Calculated properties

When Zn6Au2Ag (space group C2/m) is calculated with r2SCAN, the interband contribution to ε2 at 0.5 eV is 93, the interband contribution to ε2 at 0.75 eV is 44, the interband contribution to ε2 at 1 eV is 25, the interband contribution to ε2 at 1.25 eV is 21, the interband contribution to ε2 at 1.5 eV is 19 and the interband contribution to ε2 at 2 eV is 18. When lead sulfocyanate (space group C2/c) is calculated with r2SCAN shifted to the HSE06 gap + spin-orbit coupling, the principal index of refraction at λ = 589 nm with vibration direction 19° from c is 2.04, the RI at 589 nm (vibration direction 17° from a) is 2.70 and the RI at 589 nm (along b) is 2.86. When C12H14Cu3N16O6 (space group P-1) is calculated with r2SCAN+rVV10, the stiffness coefficient c44 is 12.7 GPa, the stiffness coefficient c55 is 10.4 GPa, the stiffness coefficient c66 is 8.6 GPa, the stiffness coefficient c14 is 3.6 GPa, the stiffness coefficient c15 is -1.2 GPa and the stiffness coefficient c16 is -3.8 GPa. We ran HSE06 on AuSeBr (space group Pnma) and found that its theoretical band gap is 1.11 eV. When C10H8Hg2N6S4 (space group C2/c) is calculated with r2SCAN+rVV10, the effective electron mass at 10° to the ab-plane normal is 1.1 mₑ, the electron effective mass along the b axis is 3.1 mₑ and the effective mass mn* for electrons 10° away from the a axis is 8.7 mₑ. When BaHfS3 (space group R-3c) is calculated with r2SCAN, the density is 5.54 g/cc. We ran r2SCAN on Ag6Zn5Ga (space group Cmmm) and found that its interband contribution to ε2 at 0.5 eV is 61, its interband contribution to ε2 at 0.75 eV is 15, its interband contribution to ε2 at 1 eV is 7.9, its interband contribution to ε2 at 1.25 eV is 6.6, its interband contribution to ε2 at 1.5 eV is 6.6 and its interband contribution to ε2 at 2 eV is 13. We ran r2SCAN on Ti2ZrCaO7 (space group C2) and found that its hull distance is 58 meV atom⁻¹, its cohesive energy per atom is 6.81 eV/atom and its density is 3.64 g/cc. When KGdBeS3 (space group Cmcm) is calculated with r2SCAN, the valence-band separation Ev1 − Ev2 within the VBM spin channel is 0.00 eV. We ran r2SCAN on Pt5GeSb (space group P4/mmm) and found that its density of states at the Fermi level with spin-orbit coupling is 0.51 per eV per atom. We ran r2SCAN+U on SrCuCo2F8 (space group Cmmm) and found that its effective hole mass parallel to b is 2.7 mₑ and its mh* (∥ a) is 40 mₑ. We ran r2SCAN on YLiGe2O6 (space group C2/c) and found that its Vzz(Ge) is -7.18 ×10²¹ V/m², its quadrupole asymmetry parameter for germanium is 0.56, its magnitude of the Ge quadrupole coupling constant is 34.0 MHz and its highest ν_NQR(Ge) is 5.52 MHz.